crystal, symmetry, system, method, ionization potential [eV]
3C-SiC(110) surface, #216, "film thickness: 18.6 Å, termination: H", HSE06, 5.7